Computed values

harmonic transition-state theory on rev-vdW-DF2 gives CH3CHCHCH2* dissociation to CH2CHCHCH2* + H* at the (100) surface of iridium (remark: this method missed its lab check on barriers) a log10 of the forward rate constant in s⁻¹ (200 °C) of 9.7, a log10 of the forward rate constant in s⁻¹ (300 °C) of 10.1, a log10 of the forward rate constant in s⁻¹ (400 °C) of 10.5 and a log10 of the backward rate constant in s⁻¹ (300 °C, per site at unit coverages) of 4.1.
r²SCAN gives Ru diffusion along the coincidence interface of Cu(111) with Ti(0001) (4:3 lattice match, 30° rotation, strains of -0.6% and -0.6% in Ti) (remark: this method missed its lab check; an idealized interface; metastable, as the host can rebuild around the defect) an energy of the pair of substitutional Ru and a vacancy on Cu sites above the most stable state of Ru there of 0.47 eV.
DD-r2SCAN gives N incorporated on the O sublattice complexed with Ge incorporated on the Ga sublattice (N_O–Ge_Ga) in β-gallia (lowest-energy configuration for each charge state) (remark: not checked against measurements) a relaxation volume (charge 0) of 1.0 Å³, a slope of the formation energy with tensile biaxial strain in the (001) plane (charge 0) of -28 meV/% and a slope of the formation energy with tensile strain under uniaxial stress along [100] (charge 0) of -26 meV/%.
PBEsol on HSE06 geometries predicts that interstitial H (charge +1; 1.2 Å into the amorphous Al2O3 from the interface at the Si face (0001) of 4H-SiC; nearest its centre are H at 0.0 Å, O at 1.0 Å and Si at 2.3 Å) in a stack of Al2O3/4H-SiC(0001) (remark: atoms' shifts narrowly missed their lab check; one small model of the interface) has an initial-state O 1s binding-energy shift caused by the defect (one atom 3.3 Å from the defect's centre, the lower in value of 2 sorts there) of 0.33 eV, an initial-state O 1s binding-energy shift caused by the defect (one atom 3.3 Å from the defect's centre, the higher in value of 2 sorts there) of 0.48 eV, an initial-state Si 2p binding-energy shift caused by the defect (one atom 3.3 Å from the defect's centre) of 0.37 eV and an initial-state Al 2p binding-energy shift caused by the defect (one atom 3.4 Å from the defect's centre) of 0.21 eV.
HSE gives a H interstitial defect complexed with Ge incorporated on the Si sublattice (H_i–Ge_Si) in beta-silicon nitride (spin state with total moment 1 μB for defect charge -2 and 0 μB for defect charge -3, metastable form of the defect at charge -2) (remark: it has rearranged away from the named sites; one charge is never the lowest (negative U); the pair isn't bound at some charges; such values missed their lab check) a relaxation energy (charge -2, from the geometry of charge -3) of 1.43 eV, a Huang Rhys factor (charge -2, from the geometry of charge -3) of 39, an effective phonon energy (charge -2, along the -2/-3 configuration coordinate) of 32 meV, a relaxation energy (charge -3, from the geometry of charge -2) of 1.54 eV, a Huang Rhys factor (charge -3, from the geometry of charge -2) of 45 and an effective phonon energy (charge -3, along the -2/-3 configuration coordinate) of 31 meV.
DD-r2SCAN predicts that a H interstitial defect complexed with Al incorporated on the Si sublattice (H_i–Al_Si) in disilicon dinitride oxide (Cmc2_1) (lowest-energy configuration for each charge state) (remark: not checked against measurements) has a transition level above valence band (+1/0) of 0.91 eV, a pressure coefficient of the transition level's height above the valence band (+1/0) of 13 meV/GPa and a pressure coefficient of the transition level's depth below the conduction band (+1/0) of 50 meV/GPa.
LAK on r2SCAN geometries predicts that an O atom (bonded to 1 In and 3 Zn; 3.32 Å from the defect) at interstitial H (charge +1; as a hydroxyl; nearest metals Zn at 2.4 Å, In at 2.7 Å, In at 2.7 Å, In at 2.8 Å and Zn at 2.9 Å) in amorphous 2:1:2 indium-gallium-zinc oxide (remark: such values missed their lab check; a learned potential made the glass) has a quadrupole coupling C_Q of ¹⁷O of 3.09 MHz.
ωB97M-V//ωB97X-D3(BJ) (ωB97X-V for some structures) predicts that the reactant complex of the gas-phase abstraction Co(Me-amd)2 + OH → Co(CH3NC(CH3)NCH2)(Me-amd) + H2O (triplet; Me-amd: N,N'-dimethylacetamidinate) (remark: not checked against measurements) has an enthalpy at 298 K relative to the separated reactants of -173.1 kJ/mol.
GGA-PBEsol gives the clean GaN(10-10) surface with an adsorbed Re_4 cluster (most stable configuration found, no reaction with the surface) (remark: the same calculation in r2SCAN+rVV10 missed its lab check; rests on an intact structure that is metastable against reacting with the surface) a binding energy per atom against isolated adatoms (positive if bound) of 1.76 eV, an energy to detach one atom as an isolated adatom of 2.82 eV and an energy to split into adsorbed clusters of 2 and 2 atoms of 2.58 eV.
r²SCAN gives a Janus monolayer of NbOFCl (NbOI2-type) with F facing up and Cl facing down (in a form with the cell's two metals shifted opposite ways, on the polar form's lattice) (remark: not checked against measurements) an energy relative to the polar form of 0.92 meV per 8-atom cell.
LAK ΔSCF on r2SCAN geometries predicts that a Ga atom (with a share of the trapped electrons; neighbours O at 1.79, 1.97 and 1.99 Å; nearest metal Ga at 2.44 Å; 1.23 Å from the defect) at an O vacancy (charge 0; the missing O was bonded to 2 Ga and 1 Zn; nearest metals Ga at 1.2 Å, Ga at 1.5 Å, Zn at 2.7 Å, Ga at 3.5 Å and Zn at 3.6 Å) in amorphous oxide of Ga and Zn in the atomic ratio 2:1 (remark: not checked against measurements; a learned potential made the glass; includes a lasting rearrangement of the glass) has a core-level Ga 2p binding-energy shift (relative to its element's mean in the defect-free film) of -0.29 eV.
r2SCAN ΔSCF on HSE06 geometries predicts that a Zn atom (bonded to 4 O at 1.93 to 2.02 Å; 3.1 Å from the defect's centre; 0.5 Å into the amorphous In3GaZn2O8 from the interface) at an O vacancy with added NH (charge +6; 0.6 Å into the amorphous In3GaZn2O8 from the interface) in a stack of amorphous Al2O3 on amorphous In3GaZn2O8 (remark: atoms' shifts narrowly missed their lab check; one small model of the interface; includes a wider rearrangement of the stack; an unsure alignment; atoms move off their sites; the passivant doesn't stay bonded at the defect) has a core-level Zn 2p binding-energy shift (relative to the mean line inside the amorphous In3GaZn2O8 without the defect) of 1.87 eV.